Task: estimate the r2SCAN+rVV10 result for C26H30N4O9 (C2).
Answer: d<sub>NN</sub>(H–O) 0.97 Å, d<sub>NN</sub>(C–H) 1.08 Å, d<sub>NN</sub>(C–O) 1.23 Å, d<sub>NN</sub>(O–N) 1.23 Å, d<sub>NN</sub>(C–N) 1.35 Å and shortest C–C bond length 1.38 Å

Q: What does r2SCAN+rVV10 give for Ba<sub>3</sub>Pt<sub>4</sub>Sb<sub>4</sub> (Immm)?
A: The d<sub>NN</sub>(Pt–Sb) is 2.63 Å, the d<sub>NN</sub>(Ba–Pt) is 3.41 Å and the d<sub>NN</sub>(Ba–Sb) is 3.51 Å.